Computed values

tantalum mononitride, (10-10) surface slab, film thickness ~8 Å
functional: PBEsol
density of states within about 0.2 eV of the Fermi level: 0.374 states/eV per atom